DFT results

Calculations on Al-for-Hf substitution in a monoclinic HfO2(010) stack with TiN(001) electrodes on both sides and 3.7 extra O per nm² (in the m-HfO2 dielectric, 5.9 Å from the terminating plane of the electrode at interface 1, first shell of 7 O, density per area 9.4×10¹³ cm⁻²) with LAK (remark: one site in one model; not checked against measurements) yield a formation energy at the electrode's Fermi level, against fcc Al and hcp Hf of 1.98 eV.